ordered NbMnNiAl0.25Ga0.75 (space group P-43m, no. 215) was studied in PET-OMat-S (machine-learned potential), where its polycrystalline shear wave velocity equals 2.440 km/s and its Debye temperature from elastic constants equals 344.3 K.
Within DFT (PBEsol), Ba4Sr3MgSi4 (space group Pm, no. 6) is found to have a polycrystalline shear wave velocity of 2.055 km/s and a Debye temperature from elastic constants of 213.1 K.
Within PET-OMat-S (machine-learned potential), Zr2VCoCu2 (space group C2/m, no. 12) is found to have a polycrystalline shear wave velocity of 2.524 km/s and a Debye temperature from elastic constants of 341.1 K.
Within PET-OMAD-S (machine-learned potential), ordered Ba0.5Ca0.5MoO4 (space group I-4, no. 82) is found to have a polycrystalline shear wave velocity of 2.469 km/s and a Debye temperature from elastic constants of 336.5 K.
Sc10Bi5Sb3Te2 (space group Amm2) was studied in PET-OMat-S (machine-learned potential), where its polycrystalline shear wave velocity equals 2.114 km/s and its Debye temperature from elastic constants equals 235.3 K.
LiCdInTeSe2 (space group P1, no. 1) was studied in r2SCAN meta-GGA, where its polycrystalline shear wave velocity equals 1.693 km/s and its Debye temperature from elastic constants equals 183.3 K.
Sc4Cu3Ag3 (space group Amm2, no. 38) was studied in MACE-MPA-0 (machine-learned potential), where its polycrystalline shear wave velocity equals 2.367 km/s and its Debye temperature from elastic constants equals 301.0 K.
Ta2WAu (space group Ama2) was studied in PET-OMAD-S (machine-learned potential), where its polycrystalline shear wave velocity equals 1.787 km/s and its Debye temperature from elastic constants equals 234.4 K.
Within MACE-MPA-0 (machine-learned potential), ordered IrAsTe0.25Se0.75 (space group R3, no. 146) is found to have a polycrystalline shear wave velocity of 2.905 km/s and a Debye temperature from elastic constants of 362.6 K.
Hf6Fe2CoN6 (space group Fmmm) was studied in PET-OMat-S (machine-learned potential), where its polycrystalline shear wave velocity equals 3.322 km/s and its Debye temperature from elastic constants equals 483.8 K.
K4Ba4Hg4Bi3Sb (space group P-43m, no. 215) was studied in SevenNet-l3i5 (machine-learned potential), where its polycrystalline shear wave velocity equals 0.993 km/s and its Debye temperature from elastic constants equals 98.25 K.
Fr3KBrCl3 (space group Amm2) was studied in DFT (PBEsol), where its polycrystalline shear wave velocity equals 1.198 km/s and its Debye temperature from elastic constants equals 115.0 K.
Co4CN (space group Fdd2) was studied in PET-OMat-S (machine-learned potential), where its polycrystalline shear wave velocity equals 3.590 km/s and its Debye temperature from elastic constants equals 572.1 K.
Within DFT (PBEsol), ordered Zr3Se0.5S1.5 (space group Amm2, no. 38) is found to have a polycrystalline shear wave velocity of 3.128 km/s and a Debye temperature from elastic constants of 386.3 K.
ordered Zr0.5Ti0.5Zn2Al5 (space group P-1, no. 2) was studied in PET-OMAD-S (machine-learned potential) (remark: doubtful), where its polycrystalline shear wave velocity equals 2.823 km/s and its Debye temperature from elastic constants equals 372.7 K.
Within MACE-MPA-0 (machine-learned potential), Sr4Cd2BiSb3 (space group Cm) is found to have a polycrystalline shear wave velocity of 1.653 km/s and a Debye temperature from elastic constants of 168.6 K.
NiPtAl (space group Pnma) was studied in r2SCAN meta-GGA, where its polycrystalline shear wave velocity equals 2.235 km/s and its Debye temperature from elastic constants equals 318.5 K.
Zr8Ga2BC (space group P422, no. 89) was studied in MACE-MPA-0 (machine-learned potential), where its polycrystalline shear wave velocity equals 2.493 km/s and its Debye temperature from elastic constants equals 315.8 K.
CoPdZrSi2 (space group F222, no. 22) was studied in DFT (PBEsol), where its polycrystalline shear wave velocity equals 3.505 km/s and its Debye temperature from elastic constants equals 479.8 K.
Pd2PtAu7Ag (space group Cm, no. 8) was studied in EAM (force field), where its polycrystalline shear wave velocity equals 1.376 km/s and its Debye temperature from elastic constants equals 182.9 K.
ordered Zn0.75Cd0.25S0.25Se0.5Te0.25 (space group Pm, no. 6) was studied in PET-OMAD-S (machine-learned potential), where its polycrystalline shear wave velocity equals 2.057 km/s and its Debye temperature from elastic constants equals 236.8 K.
Within MACE-MPA-0 (machine-learned potential), SrCa3Y2O6 (space group Cm) is found to have a polycrystalline shear wave velocity of 3.730 km/s and a Debye temperature from elastic constants of 497.8 K.
Within PET-MAD-S 1.6 (machine-learned potential), ordered Y6Si0.5Ge0.5Te3Se2 (space group C2/m, no. 12) is found to have a polycrystalline shear wave velocity of 2.334 km/s and a Debye temperature from elastic constants of 258.4 K.
Ag2In2Te3Se (space group C2) was studied in DFT (PBEsol), where its polycrystalline shear wave velocity equals 1.554 km/s and its Debye temperature from elastic constants equals 164.9 K.
Mg4CoRh3Si2 (space group Amm2) was studied in MACE-MPA-0 (machine-learned potential), where its polycrystalline shear wave velocity equals 2.646 km/s and its Debye temperature from elastic constants equals 353.8 K.
ZrNbIr10 (space group C2/m, no. 12) was studied in HSE06 hybrid DFT, where its polycrystalline shear wave velocity equals 3.225 km/s and its Debye temperature from elastic constants equals 435.2 K.
ordered GaTa0.25Nb0.75O4 (space group C2, no. 5) was studied in MACE-MPA-0 (machine-learned potential), where its polycrystalline shear wave velocity equals 3.289 km/s and its Debye temperature from elastic constants equals 492.7 K.
Within PET-OMAD-S (machine-learned potential), SrLa2Ir6Si6 (space group Fmmm, no. 69) is found to have a polycrystalline shear wave velocity of 3.014 km/s and a Debye temperature from elastic constants of 383.9 K.
Within r2SCAN meta-GGA, Ca2Y4AlGaO2 (space group I4/mmm) is found to have a polycrystalline shear wave velocity of 3.607 km/s and a Debye temperature from elastic constants of 429.9 K.
Within DFT (PBEsol), Co2NiAl3 (space group P3m1, no. 156) is found to have a polycrystalline shear wave velocity of 3.337 km/s and a Debye temperature from elastic constants of 480.4 K.
Within MACE-MPA-0 (machine-learned potential), Rh2Ir5Pt (space group C222, no. 21) is found to have a polycrystalline shear wave velocity of 3.090 km/s and a Debye temperature from elastic constants of 421.8 K.
Within DFT (PBEsol), BeZnTeS (space group Cm, no. 8) is found to have a polycrystalline shear wave velocity of 2.743 km/s and a Debye temperature from elastic constants of 331.8 K.